First-principles data

## the gas-phase reaction Ta(iBu)F4 → TaF4 + iBu
a collision-limit estimate on PBE0-D3(BJ) results
remark: not checked against measurements
maximum possible log10 k∞ at 200 °C, k∞ in s⁻¹: -10.3
maximum possible log10 k∞ at 300 °C, k∞ in s⁻¹: -5.0
maximum possible log10 k∞ at 400 °C, k∞ in s⁻¹: -1.3

## 2-atom Cu cluster on bare C54-TiSi2(001), lowest-energy configuration found, surface reaction allowed
r2SCAN+rVV10 results
remark: it reacts with the surface, and a lower structure may well be missing; the thin slab distorts; the surface is metastable, as it has a lower form
shortest Cu-Cu distance in the cluster: 2.51 angstrom
shortest distance to a surface Si atom: 2.20 angstrom
cluster net charge from Bader analysis: -0.92 e
net spin magnetisation of the cluster by Hirshfeld partitioning: 0.0 Bohr magnetons
E<sub>adh</sub>, frozen free-cluster reference (positive = bound): 6.27 eV

## aqueous cleavage of the B-N bond of B(OH)2-NHB(NH2)2 (a cluster model of boron nitride) by HF with H3O⁺, 3 extra explicit H2O, [preassociated etchant] = 1 M, associative mechanism
PBE0-D3(BJ)/SMD//B3LYP-D4 results
remark: this method missed its lab check
overall free-energy barrier ΔG‡ (25 °C, largest climb from the reactants or any earlier minimum): 44.2 kJ mol⁻¹
log10 of the Eyring rate constant per bond (s⁻¹) at 25 °C and 1 M preassociated etchant: 5.0

## diamond (C), O on a lattice site (O<sub>C</sub>), q = +2, defect density 1×10²⁰ cm⁻³, without phonon-carrier scattering
r2SCAN + T-matrix and Boltzmann transport results
remark: this method missed its lab check on dopants that give free carriers
κ<sub>L</sub> reduction at room temperature: 67 %
1/κ<sub>defective</sub> − 1/κ<sub>pristine</sub> at room temperature: 0.88 m K/kW

## distorted cubic TaN(100) without adsorbates, C atom (bonded to H, O and 2 C) of intact adsorbed iPrOH, θ = 0.65 nm⁻²
r2SCAN ΔSCF on r2SCAN+rVV10 geometries results
remark: not checked against measurements; the thin slab distorts; the surface is metastable, as it has a lower form; the slab is probably too thin, so it may be 0.4 eV off; the hole is probably overscreened in this small cell
core-level C 1s binding-energy shift (relative to C bonded to H, O and 2 C in gaseous iPrOH, after adding the adsorbate-free surface's work function): -1.13 eV
final-state (screening) part of the C 1s shift (relative to C bonded to H, O and 2 C in gaseous iPrOH, after adding the adsorbate-free surface's work function): -2.38 eV

## gas-phase reaction MoOF4 + Si(O)(OSiH3)2 → MoO(OSiF(OSiH3)2)F3, second reactant: a molecular model of a silanone, which is an Si=O; surface modeled: silica
ωB97X-D3(BJ) results
first reactant's reacting Mo–F bond length: 1.84 angstrom
Mayer bond order of the reacting Mo-F bond in the first reactant: 0.90
Hirshfeld charge of Mo in the first reactant: 1.13 e

## amorphous SiO2 with 4.1 OH per nm², reaction [C6H4N3]* + MoO2Cl2 → Cl* + [C6H4N3]MoO2Cl at a full inhibitor layer of benzotriazole (bound by benzotriazole + OH* → C6H4N3* + H2O; 2.1 per nm²), 1.45 nm² cell
HSE06-D3(BJ)//r2SCAN+rVV10 results
remark: not checked against measurements; one patch of a glass that a learned potential made; the slab has a lower form
ΔE, separated reactants → adsorbed products: -0.42 eV
reaction energy between isolated reactants and isolated products: 0.60 eV

## H-covered Si(001)-2×1, band of the twist of BH2 bonded to two Si (one mode per cell) at the reacting site after the step BH3(g) + H* → BH2* + H2(g) (at a surface Si atom), 2.4 nm² cell
PBEsol results
remark: not checked against measurements; the product may have lower forms; rough, from few k-points
in-plane IR intensity per cell (x + y): 0.1 km/mol

## nitrogen substituting for oxygen in amorphous indium gallium zinc oxide (In:Ga:Zn = 2:1:1), on a threefold-coordinated O site with Ga (1.83, 1.84 Å) and Zn (2.03 Å) neighbors in the pristine host
HISS results
remark: a learned potential made the glass; not checked against measurements, and a related check on crystals missed; one site in one model
O vacancy filling energy relative to ½N<sub>2</sub> (q = 0 empty, q = -1 filled, E<sub>F</sub> at the CBM, negative if exothermic): -0.44 eV
O vacancy filling energy relative to ½N<sub>2</sub> (q = +2 empty, q = -1 filled, E<sub>F</sub> at the CBM, negative if exothermic): -0.29 eV

## silicon-rich amorphous SiN:H network in which H makes up 13% of the atoms (Si<sub>52</sub>N<sub>56</sub>H<sub>16</sub> cell), reaction Si-N + NH3 → Si-NH2 + H-N of one molecule with one Si-N bond, at one 1.78 Å bond picked as typical, with the attacked Si bonded to 3 N and 1 Si, and the leaving N to 3 Si at angles of 116° and 122° to the bond
rev-vdW-DF2 on r2SCAN+rVV10 geometries results
remark: barely checked against measurements; the glass is a bond-switching model; probably about 0.2 eV too low, to judge by coupled cluster on molecules; the attacked bond doesn't fully break
saddle-point energy (isolated molecule + pristine glass taken as zero): 2.01 eV
reaction barrier measured from the molecule's most stable state beside the bond: 2.57 eV

## Cu(111) (clean surface), reaction Ru(EtCp)2 → Ru(EtCp)* + EtCp* (Ru(EtCp)2 = bis(ethylcyclopentadienyl)ruthenium) at a full inhibitor layer of acetic acid (bound by AcOH → C2H3O2* + ½ H2; 6.7 per nm²), less one molecule per cell,, 1.48 nm² surface unit cell, gas-phase pressure of 10 Pa
transition-state theory on rev-vdW-DF2//r2SCAN+rVV10 results
remark: not checked against measurements; a product has no bond to the surface, and might desorb; an unconfirmed saddle; the inhibitors move aside, over an unknown barrier; the product can fall back, so it assumes a further step that takes 1 s; with estimated vibrations
log10 of the net rate per site in s⁻¹ at 150 °C, ignoring competing reactions: -37.2
log10 of the net rate per site in s⁻¹ at 250 °C, ignoring competing reactions: -31.6
log10 of the net rate per site in s⁻¹ at 350 °C, ignoring competing reactions: -28.6

## amorphous InGaZnO<sub>4</sub> with a low mass density of 5.53 g cm⁻³, O atom (bonded to 1 In and 3 Zn; 2.46 Å from the defect) at an O vacancy (charge +2; the missing O was bonded to 2 Ga and 3 Zn; nearest metals Zn at 2.1 Å, Ga at 2.2 Å, Zn at 2.4 Å, Zn at 2.4 Å and Ga at 2.8 Å)
LAK on r2SCAN geometries results
remark: such values missed their lab check; a learned potential made the glass; includes a lasting rearrangement of the glass
oxygen-17 quadrupolar coupling C_Q: 2.55 MHz

## Al3Ir (P63/mmc), randomly placed Ir atoms on Al sites, 6.2 per 100 lattice sites, or 8% of the Al sites
r2SCAN on PBEsol geometries results
remark: the perfect host distorts too; many defects may have changed form on relaxing
approx. Al share of PDOS(E<sub>F</sub>): 17 %
approx. Ir share of PDOS(E<sub>F</sub>): 82 %

## gas-phase reaction TaF4(OtBu) → TaF4(OH) + Me2C=CH2
CCSD(T)//PBE0-D3(BJ) results
remark: not checked against measurements
ΔH^‡(298 K), single step: 155.2 kJ mol⁻¹

## WN (Pm-3m, no. 221), F in an interstitial position (F<sub>i</sub>), kick-out configuration with F on the N site, in equilibrium with 1 bar F<sub>2</sub>, provided no compound precipitates
r2SCAN results
remark: not checked against measurements; the lowest interstitial has a host atom off its site, which may take a high barrier to reach; in the undisturbed crystal it would dissolve less, bind to vacancies much more strongly and perhaps move faster; beyond the dilute limit, so only a formal value
common logarithm of the equilibrium F-to-host atom ratio in solid solution at 100 °C: 11.9
common logarithm of the equilibrium F-to-host atom ratio in solid solution at 400 °C: 4.8
common logarithm of the equilibrium F-to-host atom ratio in solid solution at 800 °C: 1.6

## the reaction Rh(CH2CHCH2)2(CH2CCH2)* → Rh(CH2CHCH2)2* + CH2CCH2* on Si-terminated MnP-type RhSi(011) (axes b < a < c)
harmonic transition-state theory on rev-vdW-DF2 results
remark: this method missed its lab check on barriers
log10 of the forward rate coefficient in s⁻¹ at 200 °C: 4.8
log10 of the forward rate coefficient in s⁻¹ at 300 °C: 6.1
log10 of the forward rate coefficient in s⁻¹ at 400 °C: 7.0
log₁₀(k_−1/s⁻¹), reverse step, per site with θ = 1 for each reacting adsorbate, T = 300 °C: 1.0

## the gas-phase dissociative ionization e⁻ + AlOCl → AlO + Cl⁺ + 2 e⁻
B2GP-PLYP-D3(BJ)//ωB97X-D3(BJ) results
remark: not checked against measurements
thermodynamic threshold (T = 0 K): 17.39 eV

## gaseous GaFI2, name: fluorodiiodogallium
B2GP-PLYP-D3(BJ)//ωB97X-D3(BJ) results
vertical ionisation energy (VIE): 10.00 eV

## the reaction SiBrCH3* → SiCH3* + Br* on Si-terminated tetragonal MoSi2(112)
harmonic transition-state theory on RPBE//rev-vdW-DF2 results
log10 of the forward rate coefficient in s⁻¹ at 200 °C: 10.1
log10 of the forward rate coefficient in s⁻¹ at 300 °C: 10.5
log10 of the forward rate coefficient in s⁻¹ at 400 °C: 10.8

## system of one Ar atom and an unsupported graphene layer with one vacant C site, in the physisorbed state
rev-vdW-DF2 on r2SCAN+rVV10 geometries results
net spin magnetisation: 1.87 Bohr magnetons

## isolated system of one neutral cobalt atom and one neutral palladium atom, head-on approach along the lowest potential curve found, at the stated c.m. energy
scalar-relativistic CCSD(T) results
remark: not checked against measurements
distance of closest approach r<sub>0</sub> at E = 30 eV: 1.289 angstrom
distance of closest approach r<sub>0</sub> at E = 100 eV: 1.038 angstrom
distance of closest approach r<sub>0</sub> at E = 300 eV: 0.814 angstrom
distance of closest approach r<sub>0</sub> at E = 1000 eV: 0.605 angstrom
distance of closest approach r<sub>0</sub> at E = 3000 eV: 0.4311 angstrom

## CHCCHCC/Mo(110)
rev-vdW-DF2 results
q<sub>Bader</sub>(ads): -2.23 e
adsorption-induced work function change at a coverage of one adsorbate per 1.12 nm²: -0.24 eV
harmonic ν<sub>max</sub> of the adsorbate: 3027 1/cm

## the 180° domain wall on (11-20) in wurtzite Al0.917B0.083N, the armchair inversion boundary, one random arrangement of 240 sites
r2SCAN+rVV10 results
a<sub>single</sub>-domain: 3.061 angstrom
c (single domain): 4.908 angstrom

## V_O+2H complex in a-InGaZnO (In:Ga:Zn = 1:2:1), avg. over sites
HSE06 (relaxed in HSE06) results
remark: a learned potential made the glass; not checked against measurements
ΔE<sub>fill</sub> per H from H<sub>2</sub> gas, empty vacancy q = 0, filled vacancy q = 0, E<sub>F</sub> at CBM (negative = energetically favourable): 0.14 eV
ΔE<sub>fill</sub> per H from H<sub>2</sub> gas, empty vacancy q = +2, filled vacancy q = 0, E<sub>F</sub> at CBM (negative = energetically favourable): -0.14 eV

## monoclinic (P21/c) ZrO2 with Ca on 6.25% of the cation sites and compensating vacancies on 3.12% of the O sites, clamped to the polar phase's (111) plane at +2% biaxial strain, in its own lowest orientation, one quasi-random Zr30Ca2O62 cell
r2SCAN results
remark: not checked against measurements
min(a<sub>pc</sub>, b<sub>pc</sub>, c<sub>pc</sub>): 5.027 angstrom
middle pseudocubic lattice parameter: 5.174 angstrom
length of the longest pseudocubic cell edge: 5.347 angstrom

## Cu interstitial in a-Ta<sub>36</sub>Si<sub>14</sub>N<sub>50</sub>, initial guess: largest voids, structure relaxed, mean across sites
RPBE on r2SCAN geometries results
remark: the same calculation in r2SCAN missed its lab check; a learned potential made the glass; other atoms move most in some hops; some hops end in hardly any well; the glass settled further at some sites; single hops understate the barrier to diffusion
lowest hopping barrier (single jump): 0.89 eV
transition-state solution energy for the easiest hop, relative to bulk copper: 1.73 eV

## bare Ru(0001), Cl atom (in Cl3W; bonded to W) of reacted WCl5 (split into Cl3W (on Ru) and 2 × Cl (on Ru)), coverage 0.99 per nm²
r2SCAN+rVV10 results
remark: other products may be lower
d(Cl–W): 2.32 angstrom
z coordinate relative to the highest non-hydrogen atom of the slab without adsorbate: 3.9 angstrom

## SiH<sub>2</sub>F* → SiHF* + H* on the Si-terminated tetragonal WSi<sub>2</sub>(112) surface
rev-vdW-DF2 results
d(Si–H) at the transition state for the bond being cleaved: 1.66 angstrom
absolute value of the transition-state imaginary frequency, frozen slab: 92 1/cm
net adsorbate charge at the transition state from Bader analysis: -0.21 e
ΔZPE‡ (forward): -0.06 eV

## H diffusion into the Al-terminated RuAl(100) surface, the most weakly bound atom of an adsorbed layer of 9.8 H atoms/nm² (7 per cell), with the others left on the surface, from its most stable site on the surface to that up to 2.15 Å deep, no tunneling
BEEF-vdW + harmonic transition-state theory on rescaled rev-vdW-DF2 geometries and vibrations results
remark: not checked against measurements
log10 k (k in s⁻¹) at 200 °C: 1.4
log10 k (k in s⁻¹) at 300 °C: 3.4
log10 k (k in s⁻¹) at 400 °C: 4.8

## gaseous CF3CO, name: trifluoroacetyl radical
B2GP-PLYP-D3(BJ)//ωB97X-D3(BJ) results
adiabatic ionization potential: 8.60 eV
adiabatic electron affinity: 1.46 eV

## anatase TiO<sub>2</sub> supercell of 8 formula units with 1 Ti replaced by Y and 1 H added interstitially, most stable of the configurations tested, unstressed
HSE06 on r2SCAN+rVV10 geometries results
remark: the same calculation in r2SCAN+rVV10 missed its lab check; these methods wrongly put other TiO2 phases below rutile
total-energy difference (this phase minus rutile): -73.6 meV per formula unit

## bare Rh(111) slab, Al atom (bonded to O and 2 C, and to 2 Rh of the surface) of intact adsorbed AlMe2(OiPr), θ = 1.01 nm⁻²
PBEsol ΔSCF on r2SCAN+rVV10 geometries results
remark: not checked against measurements; partly dissociated, with a bond stretched by over 18%; at best metastable, as a reacted form is lower
core-level Al 2p3/2 binding-energy shift (relative to Al bonded to O and 2 C in gaseous AlMe2(OiPr), after adding the adsorbate-free surface's work function): -1.37 eV